Calculated properties

| formula | symmetry | case | functional | remark | relaxation volume [Å^3] | rate of change of formation energy with (111) in-plane biaxial tensile strain [meV/%] | ∂E_form/∂ε for [100] uniaxial loading with free lateral relaxation, tensile strain positive [meV/%] |
|---|---|---|---|---|---|---|---|
| Pt | Fm-3m | Ga on Pt's site | GGA-PBEsol | this method missed its lab check | -1.1 | 15 | 3 |